Calculated properties

formula & space group & method & result \\
\hline
Ca2AgBiSe4 & P2/m & r²SCAN+rVV10 & energy above the hull (EAH) 81 meV/atom; cohesive energy per atom 3.87 eV atom⁻¹; density 5.83 g/cm3; formation enthalpy with spin-orbit coupling -1.212 eV atom⁻¹ \\
Fr$_2$Gd$_6$N$_2$Te$_7$ & C2/m & r²SCAN+rVV10 & atomic volume 33.6 A^3/atom \\
KCm$_2$F$_8$ & C2/m & r²SCAN & electronic DOS at the Fermi energy 0.63 per eV per atom \\
GdHoCu$_2$O$_4$ & P$\bar{3}$m1 & r²SCAN & electron effective mass m* 1.20 m_0 \\
Cs2PbCrBr6 & I4/mmm & r²SCAN+U+rVV10 shifted to the HSE06 gap & RI (long-wavelength limit) 2.02; high-frequency dielectric constant 4.09; RI at 589 nm 2.22; Δn (long-wavelength limit) 0.129; birefringence at a wavelength of 589 nm 0.316; direct-transition absorption onset at α = 1 × 10⁴ cm⁻¹ 1.55 eV \\
Rb$_7$Fe$_2$O$_8$ & P2$_1$/c & r²SCAN+U & N$_V$ (300 K) 6.5e+20 per cm³; energy offset ΔE to the next same-spin valence band 0.00 eV; E$_{VBM}$ − E$_{VBM}$(opposite spin) 0.71 eV \\
monoclinic Ag1 Br6 Mn1 Tl2 & No. 12 & r²SCAN+U+rVV10 & mean net atomic charge of Tl from Bader analysis 0.74 e; mean net atomic charge of Ag from Bader analysis 0.63 e; mean net atomic charge of Mn from Bader analysis 1.38 e; mean net atomic charge of Br from Bader analysis -0.58 e \\
Ag$_3$Bi & P6$_3$/mmc & r²SCAN & hyperbolic spectral bandwidth Δ(ħω) 0.00 eV; interband ε$_2$ averaged over 800–2500 nm 48 \\